DFT results

With PET-OMat-S (machine-learned potential), we obtain for GaAlNAs (P3m1) (-0.75% uniaxial strain along [0001]) a mean atomic volume of 16.5 Å^3/atom.